## Rh (Fm-3m, cubic), kink in the close-packed type-B ledge, whose riser is a triangular microfacet, on the (111) surface, kinked (9 11 5) surface without reconstruction, kink separation 6.7 Å, terraces of width 7.7 Å, 7-coordinate rhodium atom counting bonds up to 3.20 Å
DFT (PBEsol) results
displacement Δz from the ideal bulk site along the outward normal of the vicinal surface: -0.14 Å
average bond length change relative to bulk: -2.2 %
occupied d-band center relative to the Fermi level: -2.41 eV

## 4H-SiC, hydrogen interstitial adjacent to a boron atom occupying a carbon lattice site (H_{i}–B_{C}), 4H polytype, charge 0, on the C site with 4 Si at 1.89 Å, atom: C with 4 Si at 1.87 to 1.89 Å, 3.1 Å from the defect
HSE06 ΔSCF on r2SCAN geometries results
remark: such values missed their lab check
C 1s binding energy shift with respect to the corresponding site in the pristine bulk: -0.08 eV
C 1s core-level binding energy shift relative to the average over C sites in the perfect crystal: -0.05 eV